Compound & Space group & Functional & D(E) averaged from about 0.2 eV below to about 0.2 eV above E$_F$ [states/eV per atom] \\
\hline
Ag9Au & P4/m & r²SCAN+D4 & 0.256 \\